Simulation summary

Zr4BN3 [Pm-3m] / r2SCAN / magnetic moment: 0.00 μ_B/atom